DFT results

According to DFT (PBEsol), Al6As5Sb (P-4m2) has a Voigt–Reuss–Hill shear modulus of 37.05 GPa, a Young's modulus E in the Hill approximation of 94.19 GPa, an elastic stiffness coefficient c11 of 125.9 GPa, an elastic stiffness coefficient c12 of 28.73 GPa and an elastic stiffness coefficient c13 of 51.81 GPa.